Simulation summary

With GFN1-xTB (tight binding), we obtain for AlB3N4 in P-43m (+1.5% uniaxial strain along [111]) an energy relative to the unstrained cell of 2.523 meV/atom and a uniaxial stress, positive in tension of 7.422 GPa.